compound	space group	system	method	theoretical band gap [eV]
AlLaTe₂	Pm	under uniaxial strain of -3.6% in the [001] direction	HSE06	0.73
Y2SbTe	R3m	-	optB88-vdW	0.00
Bi₄P₂Se₃	P3̄m1	-	PBEsol+D3(BJ)	0.00
Al₃GaW₄Zr₄	Amm2	same cell size and shape as Zr₄Nb₄Al₃Ga	HSE12+SOC	0.00
Rh₃Ta₄	P6/mmm	-	HSE12s+SOC	0.00
Bi₂La₂PSbY₂	P2/m	biaxial ε_∥ = -1.2%, (100) plane	optB88-vdW	0.00
LaIrZn	P-6m2	+1.6% uniaxial strain along [1-100]	HSEsol	0.00
CoRuSi₃V	R3m	biaxial ε_∥ = +2%, (0001) plane	r2SCAN+rVV10	0.00